First-principles data

According to r2SCAN, Cu8 O7 (100) [Cm] (outermost layer O, subsurface O and Cu) has a vacuum work function of 5.38 eV.